Calculations on a ferroelectric Pca2_1 Hf0.5Zr0.5O2(001) film sandwiched between Ti-terminated TiN(111) electrodes under short-circuit conditions (8 cation planes thick, ordered alloy, rock-salt TiN strained to fit the film, abrupt single-domain model, polarization counted from cubic fluorite, with 1/6 O removed for each outermost cation at its top interface, polarized away from the top interface) with RPBE on r2SCAN+rVV10 geometries (remark: not checked against measurements; the film became distorted at an interface; the reference film became distorted at an interface; includes any change in the interface's reconstruction) yield an O extraction energy from the stoichiometric interface (μ_O from O2 at 0 K, no correction applied) of 4.98 eV per O removed.